First-principles data

Task: estimate the SevenNet-0 (machine-learned potential) result for the Cu2MoTi3(110) surface (P4/mmm, tetragonal) (4.4 Å slab).
Answer: specific surface energy 1.56 J/m²

Task: estimate the PET-OMAD-S (machine-learned potential) result for PdAg3Pt8Ge4 (Cm, monoclinic).
Answer: bulk modulus K 168 GPa

Q: What does WC give for Ni4PtFe2Mn (Amm2, orthorhombic)?
A: The electronic density of states near the Fermi level (within about 0.4 eV) is 0.872 states/eV per atom, the electron spin polarization in an energy window around E_F is -36.68 % and the largest on-site spin moment is 3.397 Bohr magnetons.

Task: estimate the HSE06 result for the Ni3Ba(11-20) surface (R-3m, rhombohedral) (6.1 Å slab).
Answer: magnetic moment per atom 0.58 μB/atom

Task: estimate the HSE06 result for a thin film exposing the (110) face of InZn2Mg3 (film thickness ~9 Å, plane indexed on the ordered lattice, Ag replacing the outermost Mg atoms).
Answer: calculated E_g 0.00 eV

Task: estimate the r²SCAN result for the FeNaO6I(11-20) surface (P312, trigonal) (10.0 Å slab).
Answer: largest on-site spin moment 3.401 Bohr magnetons

Q: What does r²SCAN give for the Cu4Pd7Ti(10-10) surface (P-3m1, trigonal) (11.1 Å slab) (remark: doubtful: the cell's symmetry or starting geometry may have kept it from a lower structure)?
A: The specific surface energy is 1.69 J/m².

Q: What does GGA-PBEsol give for a thin film exposing the (010) face of Sn5In (~14 Å thick ({110} of the parent tetragonal lattice), outermost Sn replaced by Si)?
A: The mean NN distance is 2.932 Å, the thickness t measured between outermost atomic centres is 11.23 Å and the shortest interatomic distance between a substituted site and the remainder of the film is 2.770 Å.

Q: What does HSE06 give for the neutral point defect F_i in Cs3TeO4F (P-43m, cubic) (36-atom supercell)?
A: The calculated maximum gap around the Fermi energy is 2.986 eV, the calculated HOMO-LUMO energy gap ΔE_HL is 2.986 eV, the total magnetic moment per cell is 1 Bohr magnetons and the largest on-site spin moment is 0.621 Bohr magnetons.

Task: estimate the MACE-MPA-0+D3(BJ) (machine-learned potential) result for WMoSe2Te2 (Cm).
Answer: minimum optical phonon frequency ω_min at the Γ point (imaginary modes negative) 93.25 1/cm

Task: estimate the PBEsol+DMFT result for AuV (P2_1/m, monoclinic).
Answer: highest long-lived on-site d-electron moment in the paramagnetic (PM) phase 0.361 Bohr magnetons, maximum instantaneous local moment of a d shell 1.958 Bohr magnetons and quasiparticle mass enhancement factor m*/m_b 1.330

Task: estimate the GGA-PBEsol result for a neutral Fe-on-Ni antisite (site 4 of 4) in Fe4Co5Ni7 (P2/m) (32-atom cell).
Answer: electronic density of states near the Fermi level (within about 0.4 eV) 0.958 states/eV per atom, electron spin polarization in an energy window around E_F -41.68 %, total magnetic moment per cell 47.63 Bohr magnetons and largest on-site spin moment 2.706 Bohr magnetons

Q: What does WC give for AlAuNiHf (P-3m1, trigonal) (remark: doubtful: it includes the strain energy of another functional's geometry)?
A: The E_form is -0.61 eV/atom.

Q: What does LDA give for the ZnMg2N2(110) surface (I4/mmm, tetragonal) (8.8 Å slab) (remark: doubtful: the cell isn't fully relaxed)?
A: The calculated E_g is 0.86 eV.

Task: estimate the HSE06 result for N substituting for S (site 1 of 2) in Nb2S (C2/m) (1 in 12) (remark: doubtful: it includes the strain energy of another functional's geometry).
Answer: substitution energy E_sub 1.67 eV

Task: estimate the r²SCAN result for the point defect Se_Sb in SnCs2Sb2 (C2/c, monoclinic) (sublattice concentration 1/12).
Answer: total magnetic moment per cell 1 Bohr magnetons and largest on-site spin moment 0.135 Bohr magnetons

Task: estimate the r²SCAN result for Co4Ru2Ni2Si3Ge (Pm, monoclinic).
Answer: E_form -0.31 eV/atom

Task: estimate the optPBE-vdW result for Zn3Ti3N (Fd-3m, cubic).
Answer: E_form -0.74 eV/atom

Task: estimate the HSE06 result for Fe4ScP2 (P4_2/mnm, tetragonal).
Answer: calculated E_g 0.00 eV

Q: What does HSE06 give for the AlPtBa2(11-20) surface (R3m, rhombohedral) (8.9 Å slab)?
A: The work function is 2.54 eV.

Task: estimate the r²SCAN result for B substituting for Cu (site 1 of 2) in Cu3Nb2O8 (P-1) (1 in 6) (remark: not the ground state).
Answer: cell parameter a 5.164 Å, length of lattice vector b 5.353 Å, length of lattice vector c 6.142 Å and lattice volume change on a per-atom basis -0.220 %

Q: What does HISS give for the CoLaGe2(001) surface (Cmcm, orthorhombic) (8.4 Å slab) (remark: doubtful: it includes the strain energy of another functional's geometry)?
A: The specific surface energy is 1.34 J/m².

Q: What does r2SCAN+rVV10 give for the neutral point defect V_Ti (site 2 of 2) in Ti2PbSrO6 (C2/m, monoclinic) (pure-element reservoirs, 40-atom supercell)?
A: The defect formation energy is 11.85 eV.

Q: What does LDA give for a neutral In vacancy (site 4 of 5) in In5GaP3As3 (Pmm2) (24-atom cell)?
A: The calculated HOMO-LUMO energy gap ΔE_HL is 0.000 eV.